DFT results

the gas-phase protonolysis VOCl3 + (CH3)2NNH2 → VO(CH3N(CH3)NH)Cl2 + HCl was studied in PBE0-D3(BJ)//ωB97X-D3(BJ) (remark: the same calculation in ωB97M-V missed its lab check on activation energies), where its activation enthalpy at 298 K (from separated reactants, singlet path) equals -20.0 kJ/mol.
Within HSE06, Zn_Zr in monoclinic zirconia (total magnetization (μB): 0 for q = 0, 1 for q = -1) (remark: one charge is never the lowest (negative U); one vibration describes it poorly; from an extrapolated curve; such barriers missed their lab check, and real ones can be far lower) is found to have a classical capture barrier from the configuration-coordinate curves (electron capture at charge 0) of 0.03 eV and a Marcus capture barrier (electron capture at charge 0) of 0.00 eV.
CH3CH(CH3)OH* dissociation to CH3CH(CH2)OH* + H* on F/Ru(0001) with 11.8 F atoms/nm² (in-plane cell area 1.02 nm²) was studied in rev-vdW-DF2 (remark: the barrier may be too high, as the path starts above the reactants' lowest state), where its C-H distance in the transition state (breaking bond) equals 1.87 Å, its magnitude of the transition state's imaginary frequency (rigid slab) equals 363 cm-1, its net Bader charge on the adsorbate in the transition state equals 0.18 e and its zero-point correction to the forward barrier equals -0.16 eV.
the reaction Si3H8* → SiH3SiH2* + SiH3* on Si-terminated tetragonal MoSi2(112) precovered with 5.6 I per nm² (1.24 nm² cell) was studied in optB88-vdW//rev-vdW-DF2 (remark: not checked against measurements; the surface itself rearranges; the layer rearranges into a higher form than its reference, and a lower one may exist; the search may have missed a lower arrangement of the layer), where its reaction energy (each species adsorbed separately) equals 0.30 eV.
the reaction Ni(CH2CHCH2)Cp(g) + 21 O3(g) → Ni(s) + 8 CO2(g) + 21 O2(g) + 5 H2O(g) was studied in rev-vdW-DF2 (remark: this method missed its lab check, putting depositions too far uphill), where its electronic reaction energy equals -72.44 eV, its reaction free energy with each gas at 1 bar (200 °C) equals -80.19 eV, its reaction free energy with each gas at 1 bar (300 °C) equals -81.90 eV and its reaction free energy with each gas at 1 bar (400 °C) equals -83.56 eV.
Within r2SCAN, an O atom (bonded to 3 Ga; 3.01 Å from the defect) at interstitial H (charge +1; as a hydroxyl; nearest metals Ga at 2.4 Å, Ga at 2.4 Å, Ga at 2.8 Å, Ga at 3.0 Å and Ga at 3.1 Å) in amorphous Ga-Zn oxide (Ga:Zn = 5:1) (remark: not checked against measurements; a learned potential made the glass; without the cell's charged background, about 0.2 eV higher per unit of positive charge; with the core hole its sign may differ) is found to have an initial-state O 1s binding-energy shift (relative to its element's mean in the defect-free film) of 0.13 eV and an initial-state O 1s binding-energy shift (relative to the same atom without the defect) of 0.23 eV.
The ligand transfer Cl* + Hdmae → dmae* + HCl (dmae = 2-dimethylaminoethoxide), which hands dmae to a top Cu atom (originally bonded to 3 Cl) on CuCl(110) (1.60 nm² cell) was studied in r2SCAN+rVV10 (remark: this method missed its lab check on barriers; a bond has opened before the start, over an unknown barrier; a lower path may exist; other bonds change too; the product has a lower form; the saddle may be that of another motion; the whole slab distorted, so it may not be the real surface), where its overall barrier (largest rise from any state to a later one, desorption included) equals 2.15 eV.
One impact of a neutral 25 eV Ar atom on Si(111) fully capped with H on top Si sites, 5.2 nm⁻² of which have been exchanged for Cl (normal incidence, impact parameter 1.16 Å to Cl (2.0 Å above the top) and 1.16 Å to Si (0.1 Å below the top), slab at 0 K) was studied in RPBE molecular dynamics (remark: not checked against measurements; one trajectory, not a mean), where its greatest depth of the Ar (below the host's highest atom, negative above it) equals -0.94 Å and its greatest recoil energy of any of the slab's atoms equals 8.02 eV.
Within rev-vdW-DF2, Nb-doped Rh(111) (one substitutional Nb in the topmost layer) (remark: this method missed its lab check on pure metals) is found to have a substitution energy (Nb taken from solid Nb, Rh returned to solid Rh) of -1.66 eV and a segregation energy (from the like site 4.3 Å deep, negative if this site is favored) of 0.20 eV.
Within transition-state theory on r2SCAN+rVV10, a lone Au adatom on stepped Al(111) at the B step (triangular microfacet) (remark: this method missed its lab check on barriers) is found to have a rate per path of hopping on the terrace (25 °C) of 2.3e+10 s⁻¹ and a rate per path of hopping on the terrace (100 °C) of 5.2e+10 s⁻¹.
A surface Hf atom (bonded to 5 O, and to Cl of the adsorbate; 0.6 Å below the adsorbate-free surface's top heavy atom) beside intact adsorbed ZrCl4 on pristine monoclinic HfO2(001) (0.95 nm⁻² coverage) was studied in r2SCAN ΔSCF on r2SCAN+rVV10 geometries (remark: its lab check passed, but had no case like this; the surface is metastable, as it has a lower form; partly dissociated, with a bond stretched by over 18%; a bond of the surface opens; less sure for a transition metal in a compound), where its core-level Hf 4f7/2 binding-energy shift (relative to the substrate's own line) equals 0.22 eV, its initial-state part of the Hf 4f7/2 shift (relative to the substrate's own line) equals 0.12 eV and its final-state (screening) part of the Hf 4f7/2 shift (relative to the substrate's own line) equals 0.10 eV.
perovskite SrTiO3 with 4 Sr replaced by Ba in a supercell of 8 formula units (one quasi-random cell, (110) film at 0% biaxial strain, space group Cc, pseudocubic axes a ≤ b) was studied in PBEsol (remark: not checked against measurements; for one orientation of the dopants; omits the quantum motion that keeps real SrTiO3 non-polar; includes local shifts around the defects), where its mean polar displacement of Ti along a equals 0.077 Å, its mean polar displacement of Ti along b equals 0.077 Å and its mean polar displacement of Ti along c equals 0.077 Å.